Computed values

Task: estimate the MS1 result for Mg2Pd2In3 (C2/m) (remark: doubtful: it includes the strain energy of another functional's geometry).
Answer: formation energy -0.50 eV per atom

Q: What does PET-OMAD-S (machine-learned potential) give for Zn8S5Te3 (Cm)?
A: The formation energy is -0.61 eV per atom.

Task: estimate the SevenNet-0 (machine-learned potential) result for Au2 Ba2 Sn1 (No. 71).
Answer: formation energy -0.78 eV per atom

Task: estimate the r2SCAN result for Ba3 O6 Ru1 Sb2 (No. 164).
Answer: formation energy -1.90 eV per atom

Q: What does LDA give for Fe1 Si1 Ti1 (No. 62) (remark: doubtful: it includes the strain energy of another functional's geometry)?
A: The formation energy is -0.86 eV per atom.

Q: What does SevenNet-l3i5 (machine-learned potential) give for Co1 Mn1 Ni8 Pd2 (No. 2)?
A: The formation energy is 0.03 eV per atom.

In experiments on PbCrO4 (P21/c), the formation enthalpy is -930.9 kJ/mol (298.15 K).
Q: What does r2SCAN give for PbCrO4 (I41/a)?
A: The formation energy is -1.71 eV per atom.

Task: estimate the PBEsol result for Pd8 Ti1 V3 (No. 12) (remark: doubtful: it relaxed to a cell whose proportions differ from the given one's by over 8%).
Answer: formation energy -0.39 eV per atom

Q: What does LDA give for In1 Se4 Sn3 (No. 123) (remark: doubtful: it includes the strain energy of another functional's geometry)?
A: The formation energy is -0.38 eV per atom.

Q: What does PET-MAD-S 1.6 (machine-learned potential) give for Ag1 Au2 Pd3 Sn8 (No. 6)?
A: The formation energy is -0.24 eV per atom.

Q: What does MACE-MPA-0 (machine-learned potential) give for Ni2 Pt4 Ti1 Zr5 (No. 6)?
A: The formation energy is -0.83 eV per atom.

Q: What does r2SCAN give for I1 S2 Sb1 Sr1 (No. 11) (remark: doubtful: it includes the strain energy of another functional's geometry)?
A: The formation energy is -1.28 eV per atom.

Q: What does rVV10 give for P2 S6 Ti1 (No. 146)?
A: The formation energy is -0.68 eV per atom.

Q: What does PBEsol give for Pd1 Pt1 Ta8 (No. 2)?
A: The formation energy is -0.19 eV per atom.

Q: What does PBEsol give for Ru6 Ta3 Ti2 W1 (No. 44)?
A: The formation energy is -0.39 eV per atom.

Task: estimate the r2SCAN result for Ag4 Mg1 S8 Si2 Zn1 (No. 38).
Answer: formation energy -0.68 eV per atom

Task: estimate the r2SCAN+rVV10+SOC result for Se10 Sn3 Zr2 (No. 12) (remark: doubtful: it includes the strain energy of another functional's geometry).
Answer: formation energy -0.87 eV per atom

Q: What does LDA give for Cu2 Hg1 S1 Se1 Si1 Te2 (No. 8) (remark: doubtful: it includes the strain energy of another functional's geometry)?
A: The formation energy is -0.19 eV per atom.

Task: estimate the HSE06 result for ordered OsSi0.5Ge0.5 (No. 4).
Answer: formation energy -0.27 eV per atom

Q: What does HSE06 give for As4 Ni1 Pd1 Sr2 (No. 38) (remark: doubtful: it includes the strain energy of another functional's geometry)?
A: The formation energy is -0.82 eV per atom.

Q: What does LDA give for CuSnO3 (R-3) (remark: doubtful: it includes the strain energy of another functional's geometry)?
A: The formation energy is -1.34 eV per atom.

Task: estimate the PBEsol result for EuIrPt (Imma).
Answer: formation energy -0.77 eV per atom

Task: estimate the r2SCAN+D3(BJ)-ATM result for Zn4Cd3InGa4 (I4mm).
Answer: formation energy 0.09 eV per atom

Task: estimate the SevenNet-0 (machine-learned potential) result for Bi1 In2 O8 Sb1 (No. 71).
Answer: formation energy -1.33 eV per atom

Task: estimate the OFR2 result for Au2 Ca2 Ga1 Mg3 (No. 8) (remark: doubtful: it includes the strain energy of another functional's geometry).
Answer: formation energy -0.52 eV per atom

Task: estimate the LAK result for Ge3 Se1 Te2 (No. 156) (remark: doubtful: it includes the strain energy of another functional's geometry).
Answer: formation energy 0.03 eV per atom

Q: What does r2SCAN+D3(BJ)-ATM give for Ti2Mo2Ru (I4/mmm)?
A: The formation energy is -0.45 eV per atom.

Task: estimate the AM05 result for Au2 Bi1 Cu2 Sn1 (No. 107) (remark: doubtful: it includes the strain energy of another functional's geometry).
Answer: formation energy 0.01 eV per atom

Task: estimate the HSE06 result for D03 Ta3W (remark: doubtful: it includes the strain energy of another functional's geometry).
Answer: formation energy -0.04 eV per atom

Q: What does r2SCAN+D3(BJ) give for Nb1 S6 V1 (No. 2) (remark: doubtful: it includes the strain energy of another functional's geometry)?
A: The formation energy is -0.93 eV per atom.

Task: estimate the PBEsol result for Fe6Co3PtNi2 (P4/mmm).
Answer: formation energy 0.00 eV per atom

Task: estimate the r2SCAN result for Nb4 Pd3 Pt9 (No. 8).
Answer: formation energy -0.68 eV per atom